r²SCAN+rVV10 run on EtOH adsorbed on Ge(111), with one H on each top Ge atom, coverage 0.80 per nm², intact finished: minimum nonbonded H(ads)···H(surf) distance = 2.05 Å